Computed values

Formula  Symmetry  Functional  V/N [A^3/atom]
CePt2O6  P-31m  DFT (r2SCAN)  13